Relaxed structures from a DFT study of the aqueous cleavage of the Si-N bond of SiF3-NHSiH3 (a cluster model of silicon nitride) by F⁻; 6 further explicit waters

They can include metastable forms and fragments. Learned potentials proposed many of the starting structures.

The reactants' complex (4 F, 16 H, 1 N, 6 O and 2 Si atoms, charge -1, singlet), relaxed in B3LYP-D4 in a continuum of water:
29
pbc="F F F"
F 0.401 -2.45 3.195
Si -0.525 -1.716 2.122
F -1.323 -2.863 1.353
F -1.623 -0.982 3.019
N 0.367 -0.76 1.099
Si 1.845 0.118 1.395
F -0.745 -0.45 -1.462
O -1.893 2.107 1.335
O 1.671 -0.154 -2.492
O 2.025 2.48 -1.796
O -2.952 -0.258 0.121
O -0.692 2.211 -1.11
O -0.942 -3.087 -1.739
H -0.873 -2.106 -1.65
H 2.248 -0.156 2.793
H 2.91 -0.328 0.466
H 1.636 1.573 1.212
H -1.362 2.222 0.506
H -1.256 1.807 1.999
H 2.253 -0.784 -2.041
H -2.223 -0.367 -0.527
H -0.042 -0.629 0.152
H 2.618 2.543 -1.032
H -2.687 0.541 0.624
H 0.769 -0.317 -2.114
H -0.737 1.242 -1.291
H 0.252 2.436 -1.266
H 2.01 1.519 -2.032
H -1.13 -3.392 -0.84

The products' complex (4 F, 16 H, 1 N, 6 O and 2 Si atoms, charge -1, singlet), relaxed in B3LYP-D4 in a continuum of water:
29
pbc="F F F"
F 0.856 -1.354 1.263
Si -0.721 -1.622 1.898
F -1.004 -2.631 0.628
F -2.233 -2.021 2.534
N -2.487 -0.582 -1.337
Si -3.54 0.555 -0.54
F -0.013 -2.254 3.235
O 3.126 1.55 1.07
O -0.07 0.76 -1.98
O 3.985 -0.003 -1.002
O 1.634 -1.31 -1.379
O 0.478 1.8 0.554
O -1.14 -0.039 1.781
H 1.451 1.754 0.754
H -2.773 1.72 -0.038
H -4.499 1.03 -1.568
H -4.299 -0.027 0.597
H 3.5 1.006 0.329
H 3.598 2.395 1.028
H 0.116 1.22 -1.13
H -0.941 0.309 -1.821
H 3.157 -0.527 -1.176
H 4.65 -0.659 -0.745
H 1.035 -0.586 -1.694
H 1.355 -1.44 -0.45
H 0.209 2.709 0.752
H -2.058 -1.31 -0.764
H -0.491 0.578 1.368
H -2.88 -1.024 -2.169

An intermediate (4 F, 16 H, 1 N, 6 O and 2 Si atoms, charge -1, singlet), relaxed in B3LYP-D4 in a continuum of water:
29
pbc="F F F"
F -1.526 2.166 -3.009
Si -0.574 1.422 -1.827
F -0.606 2.834 -0.875
F -1.954 0.838 -0.997
N 0.536 0.634 -0.373
Si 2.309 0.555 -0.641
F 0.872 1.959 -2.569
O 1.128 -1.335 2.728
O -0.491 -0.103 -2.673
O 0.174 1.23 2.599
O -1.009 -2.199 1.281
O -0.654 -2.484 -1.454
O -2.273 0.275 1.655
H 0.179 -0.308 -0.185
H 2.885 -0.228 0.479
H 2.579 -0.148 -1.909
H 2.855 1.923 -0.61
H 1.942 -1.4 2.205
H -1.535 -1.373 1.397
H 0.188 -0.111 -3.36
H 0.417 -1.718 2.149
H 0.243 1.699 3.444
H 0.595 0.345 2.744
H -0.894 -2.297 0.305
H 0.352 1.15 0.499
H -1.411 -2.949 -1.839
H -0.616 -1.609 -1.932
H -1.476 0.693 2.053
H -2.234 0.541 0.713

An intermediate (4 F, 16 H, 1 N, 6 O and 2 Si atoms, charge -1, singlet), relaxed in B3LYP-D4 in a continuum of water:
29
pbc="F F F"
F -0.689 -3.281 1.929
Si -0.143 -1.942 1.132
F -0.667 -0.978 2.467
F 0.365 -2.932 -0.16
N 1.483 -1.373 1.398
Si 2.049 -0.575 2.833
F 1.376 -0.603 -2.88
O -0.456 2.41 -0.538
O -2.476 1.141 0.805
O -1.895 1.644 -2.737
O -1.247 -1.204 0.117
O 1.712 0.814 -0.563
O -0.94 -0.867 -2.485
H -1.341 0.033 -2.636
H 1.534 0.812 2.939
H 1.724 -1.289 4.094
H 3.531 -0.504 2.725
H 0.369 1.849 -0.524
H -0.17 3.319 -0.364
H -1.759 1.692 0.408
H -2.457 1.344 1.752
H 2.201 -1.871 0.872
H -1.567 2.075 -3.542
H -1.053 -1.039 -1.502
H -1.72 -0.414 0.477
H 1.682 0.335 -1.42
H 1.605 0.105 0.111
H -1.368 2.038 -1.998
H 0.315 -0.739 -2.71

An intermediate (4 F, 16 H, 1 N, 6 O and 2 Si atoms, charge -1, singlet), relaxed in B3LYP-D4 in a continuum of water:
29
pbc="F F F"
F -2.148 -0.319 -0.787
Si -1.227 -0.267 -2.231
F -0.361 -0.283 -3.695
F -2.591 0.127 -3.052
N -0.136 0.896 -1.573
Si 0.948 1.907 -2.489
F -0.991 -1.891 -2.09
O -0.067 2.187 1.48
O 1.742 0.244 2.328
O -0.25 -1.723 2.664
O 2.007 -0.758 -0.238
O -1.984 0.293 1.875
O 0.372 -2.899 0.287
H -0.375 1.268 -0.652
H 1.474 2.927 -1.547
H 0.281 2.612 -3.613
H 2.094 1.142 -3.038
H -0.229 2.979 2.014
H -0.829 1.58 1.669
H 1.098 -0.445 2.598
H 1.178 1.017 2.094
H -0.091 -2.247 1.835
H -0.416 -2.37 3.366
H 1.321 -0.243 -0.712
H 2.002 -0.373 0.673
H -1.433 -0.444 2.229
H -2.11 0.062 0.933
H 1.034 -2.195 0.066
H -0.312 -2.781 -0.395

An intermediate (4 F, 16 H, 1 N, 6 O and 2 Si atoms, charge -1, singlet), relaxed in B3LYP-D4 in a continuum of water:
29
pbc="F F F"
F -0.719 -2.755 -1.845
Si -0.046 -1.983 -0.48
F 1.477 -1.972 -1.243
F 0.197 -3.511 0.231
N 0.636 -1.091 0.967
Si 2.339 -0.968 1.247
F -1.629 -1.848 0.178
O -3.999 -0.551 0.243
O 1.647 1.215 -2.061
O 1.46 3.037 -0.049
O -2.172 1.404 -0.543
O -0.247 1.478 1.38
O -0.379 -0.361 -1.418
H 0.157 -1.408 1.813
H 2.977 -0.033 0.289
H 3.099 -2.25 1.199
H 2.54 -0.411 2.616
H -3.211 -1.134 0.198
H -4.578 -0.856 -0.472
H 2.486 0.747 -1.925
H 1.632 1.917 -1.358
H 0.979 3.831 -0.328
H 0.826 2.537 0.526
H -2.927 0.842 -0.259
H -1.642 1.56 0.273
H -0.308 1.572 2.342
H 0.072 0.529 1.211
H -1.089 0.265 -1.087
H 0.422 0.2 -1.646

An intermediate (4 F, 16 H, 1 N, 6 O and 2 Si atoms, charge -1, singlet), relaxed in B3LYP-D4 in a continuum of water:
29
pbc="F F F"
F -0.487 -2.594 -2.503
Si 0.046 -2.001 -1.026
F 1.631 -1.823 -1.585
F 0.353 -3.552 -0.442
N 0.638 -1.332 0.718
Si 2.405 -1.212 1.039
F -1.536 -2.013 -0.402
O 1.354 1.713 -1.603
O -0.472 2.862 -0.251
O -2.717 -0.21 1.407
O -2.291 1.198 -1.078
O -0.368 1.203 1.704
O -0.249 -0.296 -1.587
H 0.221 -1.963 1.414
H 2.548 -0.865 2.472
H 2.962 -0.128 0.211
H 3.042 -2.516 0.777
H 2.135 1.61 -1.039
H 0.686 2.281 -1.057
H -0.385 1.95 1.003
H -0.561 3.817 -0.131
H -1.905 0.293 1.654
H -2.374 -0.958 0.884
H -2.664 0.824 -0.254
H -1.681 1.948 -0.765
H 0.077 1.559 2.487
H 0.221 -0.405 0.944
H -1.119 0.2 -1.384
H 0.489 0.409 -1.606

An intermediate (4 F, 16 H, 1 N, 6 O and 2 Si atoms, charge -1, singlet), relaxed in B3LYP-D4 in a continuum of water:
29
pbc="F F F"
F -0.561 -3.404 0.326
Si -0.186 -1.814 0.226
F -0.946 -1.533 1.717
F 0.459 -2.071 -1.33
N 1.303 -1.184 0.826
Si 1.694 -0.895 2.498
F 0.728 1.681 -2.598
O -1.06 2.534 1.45
O -2.915 0.736 0.755
O 2.312 -0.448 -2.735
O -1.393 -0.838 -0.51
O 1.058 1.724 -0.014
O -1.238 0.142 -2.776
H -2.039 0.66 -2.949
H 0.938 0.256 3.048
H 1.45 -2.071 3.37
H 3.143 -0.572 2.546
H -0.774 2.44 2.372
H -0.273 2.251 0.907
H -2.273 1.427 1.085
H -3.314 0.346 1.548
H 2.107 -1.288 0.206
H 1.77 0.38 -2.722
H -1.323 -0.445 -1.506
H -2.034 -0.25 0.055
H 0.921 1.737 -1.002
H 1.163 0.778 0.211
H 1.749 -1.09 -2.267
H -0.467 0.81 -2.741

An intermediate (4 F, 16 H, 1 N, 6 O and 2 Si atoms, charge -1, singlet), relaxed in B3LYP-D4 in a continuum of water:
29
pbc="F F F"
F 0.893 2.568 -1.828
Si 0.447 1.268 -0.947
F 1.37 0.247 -1.93
F -0.925 0.555 -1.472
N -0.68 2.441 0.119
Si 0.15 3.549 1.276
F 1.045 -2.85 0.632
O -2.047 -2.491 -1.751
O 2.929 -1.135 0.676
O 0.688 -2.515 -1.934
O -2.138 0.537 1.681
O 1.215 0.878 0.439
O -1.408 -1.976 0.96
H -0.46 -2.272 0.899
H -0.721 4.733 1.446
H 0.299 2.83 2.555
H 1.452 3.949 0.712
H -1.069 -2.531 -1.913
H -2.363 -3.395 -1.895
H 2.227 -1.858 0.67
H 3.481 -1.309 -0.101
H -1.296 1.8 0.673
H 0.951 -1.584 -2.055
H -1.91 0.639 2.617
H -1.824 -0.375 1.439
H -1.312 2.965 -0.498
H 1.91 0.161 0.438
H 0.854 -2.686 -0.965
H -1.759 -2.145 0.058
